Crystal  Symmetry  System  Functional  Remark  Result
Cr2MoN4V  P3m1  -  HSE  -  E_f -0.36 eV per atom
Ag2Ga2Zn  P-3m1  -  GGA-PBEsol  -  bulk elastic modulus 82 GPa
O6SSrZr  P312  -  HSE  -  calculated smallest valence-to-conduction band gap at the same k-point 3.997 eV
Ti4Ta3VMn2  Amm2  -  r²SCAN  doubtful: the cell and its end members may not have kept one structure  ΔE_mix vs. I4/mmm Ti2V2Mn and I4/mmm Ti2Ta2Mn 36.95 meV atom⁻¹
Ag2InS4Sc  I-4  -  HSE  -  calculated E_gap 2.64 eV
NbO4Sc  C2/m  -  r²SCAN  -  transverse acoustic velocity vT in polycrystalline form 3.656 km s⁻¹; Debye temperature ΘD from the average sound velocity 510.9 K
cristobalite-type NOP  I212121  uniaxially strained by +0.8% along [100]  GGA-PBEsol  -  frequency of the lowest Γ-point optical mode (negative values denote imaginary frequencies) 212.7 cm^-1; direction-averaged optical dielectric constant 3.221; isotropically averaged refractive index n(λ → ∞) 1.795
HfNi2Zr  Amm2  -  GGA-PBEsol  -  density of states within about 0.2 eV of the Fermi energy 0.661 states/eV per atom; mean Fermi speed 3.268 10⁵ m/s; isotropic shear modulus μ (Hill approximation) 38.72 GPa; Young's modulus (Voigt–Reuss–Hill average) 107.4 GPa; direction-averaged Drude plasma frequency 3.748 eV; orientation-averaged ρλ product 14.55 10⁻¹⁶ Ω m²